At the DFT-r2SCAN level, a (021) slab of Y3Pd (space group Pnma) shows a surface energy σ of 1.13 J m-2.
At the DFT-r2SCAN level, a (100) slab of B2 PdCu shows a surface energy σ of 1.90 J m-2.
According to DFT-r2SCAN, a (11-1) slab of GaAl3O6 (space group Pc) has a surface energy σ of 1.84 J m-2.
At the DFT-r2SCAN level, a (100) slab of NiIr (space group Pnma) shows a surface energy σ of 2.30 J m-2.
According to DFT-r2SCAN, a (110) slab of CaEu2Zn (space group P4/mmm) has a surface energy σ of 0.59 J m-2.
According to DFT-r2SCAN, a (010) slab of ZrGeSi (space group Cmcm) has a surface energy σ of 1.32 J m-2.
At the DFT-r2SCAN level, a (302) slab of orthorhombic Ni4B3 (spin-restricted) shows a surface energy σ of 2.46 J m-2.
According to DFT-r2SCAN, a (331) slab of Mg2NiPt (space group Fm-3m) has a surface energy σ of 1.53 J m-2.
At the DFT-r2SCAN level, the (11-2) surface of Al2GeO5 (space group C2/c) shows a surface energy σ of 1.58 J m-2.
At the DFT-r2SCAN level, the (112) surface of Li7TlGa8Te16 (space group P-4) shows a surface energy σ of 0.28 J m-2.
According to r2SCAN+rVV10, a (10-10) slab of Pd3Pb3Bi4 (space group R-3) (remark: perhaps lowered by a distortion) has a surface energy σ of 0.63 J m-2.
According to DFT-r2SCAN, a (10-10) slab of Ti2Os3Ge (space group P-3m1) (remark: may be polar) has a surface energy σ of 3.03 J m-2.
At the DFT-r2SCAN level, a (110) slab of NbW2B (space group Pmmn) shows a surface energy σ of 3.39 J m-2.
According to DFT-r2SCAN, a (112) slab of NaAlSiSe4 (space group I-4) has a surface energy σ of 0.46 J m-2.
According to r2SCAN+rVV10, a (001) slab of CsLa3SnTe3 (space group P2/m) has a surface energy σ of 0.43 J m-2.
According to DFT-r2SCAN, a (101) slab of TiNb2Co2NiSi3 (space group P21/c) (spin-restricted) has a surface energy σ of 2.84 J m-2.